{"formula": "copper vanadium selenide", "sg": "P4̄3m", "case": "substitutional Pb impurity at the Cu site, substituted fraction x = 1/12", "xc": "DFT-PBEsol", "theoretical largest energy gap near the Fermi level [eV]": 0.586, "theoretical gap between the highest occupied and lowest unoccupied levels [eV]": 0.000}
{"formula": "titanium palladium silicide (TiPdSi₂)", "sg": "Pmc2₁", "xc": "MACE-MPA-0 (machine-learned potential)", "B0 [GPa]": 74}
{"formula": "intermetallic PdAuSn₈", "sg": "C222", "xc": "optB88-vdW", "DOS within ~0.2 eV of EF [states/eV per atom]": 0.392}
{"formula": "scandium indium gallium nitride (Sc₂InGaN₄)", "sg": "Cmmm", "xc": "mBJ", "theoretical largest energy gap near the Fermi level [eV]": 1.457, "theoretical gap between the highest occupied and lowest unoccupied levels [eV]": 1.457}
{"formula": "Ga3Al3As3SbP2", "sg": "P31m", "xc": "MACE-MPA-0+D3(BJ) (machine-learned potential)", "aggregate compressional wave velocity VP [km/s]": 5.513, "transverse wave speed cT in a polycrystalline solid [km/s]": 2.895, "Debye temperature from elastic wave velocities [K]": 340.1}
{"formula": "tungsten tin telluride (WSnTe₄)", "sg": "Imma", "xc": "optB88-vdW", "DOS within ~0.4 eV of EF [states/eV per atom]": 0.565}
{"formula": "intermetallic InGa(110)", "sg": "Pm3̄m", "case": "12.5 Å slab", "xc": "DFT-PBE", "work function φ [eV]": 3.9}
{"formula": "HgZnSSe(112̄0)", "sg": "P3m1", "case": "8.1 Å slab", "xc": "DFT-PBEsol", "mean nearest-neighbor separation [Å]": 2.389, "film thickness (nucleus to nucleus) [Å]": 7.183, "smallest interatomic separation [Å]": 2.255}
{"formula": "thorium ruthenium germanide (ThRu₂Ge₂)", "sg": "I4/mmm", "case": "(100)-oriented surface, 8.5 Å slab", "xc": "DFT-PBEsol", "surface energy σ [J m⁻²]": 2.0}
{"formula": "Sn3Se2Te", "sg": "P-3m1", "case": "(11-20) surface, 8.7 Å film", "xc": "DFT-PBE", "surface energy σ [J m⁻²]": 0.2}
{"formula": "tellurium-I(0001)", "case": "6.0 Å slab", "xc": "WC", "theoretical VBM–CBM gap [eV]": 0.4, "experiment": "bulk Te (P3121): band gap = 0.33 eV (298 K)"}
{"formula": "Ti₆CN₅", "sg": "P2/m", "case": "substitutional P impurity at the N site (site 3 of 3), doped with 20% phosphorus", "xc": "BLYP", "DOS within ~0.4 eV of EF [states/eV per atom]": 0.427}
{"formula": "keatite (SiO2)", "sg": "P43212", "xc": "MACE-MPA-0+D3(BJ) (machine-learned potential)", "remark": "doubtful: it relaxed to a cell whose proportions differ from the given one's by over 8%", "formation enthalpy [eV/atom]": -3.0, "experiment": "SiO2 (alpha, P3121): formation enthalpy = -910.94 kJ/mol (298 K)"}
{"formula": "Li3PS4", "sg": "I-42m", "case": "(100) surface, 11.2 Å film", "xc": "DFT (LDA)", "E_vac − E_CBM [eV]": 3.6}
{"formula": "SiGeN₂O", "sg": "P2₁", "xc": "DFT (LDA)", "remark": "doubtful: it includes the strain energy of another functional's geometry", "mixing enthalpy with respect to Cmc21 Si₂N₂O and Cmc21 Ge₂N₂O [meV per atom]": 2.116}
{"formula": "La3In8Pb", "sg": "Pmmm", "case": "Cd substituting for In (site 3 of 5), 12.5% Cd", "xc": "PBE+D3(BJ)", "remark": "doubtful", "DOS within ~0.4 eV of EF [states/eV per atom]": 0.482}
{"formula": "AgTaO3", "sg": "R-3c", "case": "(11-20) surface, 10.9 Å film", "xc": "DFT (LDA)", "VBM depth below vacuum [eV]": 6.0}
{"formula": "Zn3TeO2", "sg": "Cmc21", "xc": "MACE-MPA-0 (machine-learned potential)", "V/N [A^3/atom]": 16}
{"formula": "Pb₃Si₃N₈", "sg": "P6̄", "xc": "revPBE", "remark": "doubtful: it includes the strain energy of another functional's geometry", "formation enthalpy [eV/atom]": 0.3}
{"formula": "intermetallic W₃Mo₂", "sg": "C2/m", "xc": "PET-OMAD-S (machine-learned potential)", "formation enthalpy [eV/atom]": 0.0}
{"formula": "Y3ScCu4", "sg": "Im-3m", "xc": "DFT-PBEsol", "B0 [GPa]": 82}
{"formula": "FeCo2", "sg": "P-3m1", "xc": "DFT-PBEsol", "formation enthalpy [eV/atom]": 0.1}
{"formula": "InGaNAs", "sg": "P3m1", "case": "(11-20) surface, 3.8 Å film", "xc": "revPBE", "VBM depth below vacuum [eV]": 5.2}
{"formula": "WC-type niobium nitride", "xc": "rev-vdW-DF2", "remark": "doubtful: it includes the strain energy of another functional's geometry", "formation enthalpy [eV/atom]": -1.3, "experiment": "NbN (phase not stated): formation enthalpy = -59 kcal/mol, or -1.28 eV/atom (298 K)"}